Calculated properties

crystal; symmetry; functional; computed largest gap near E_F [eV]; computed E_gap (HOMO-LUMO) [eV]
RbGeBr2I; P21/m; DD-r2SCANH; 4.617; 4.617
YCuSe2; P3m1; DD-RSH-CAM; 2.144; 2.144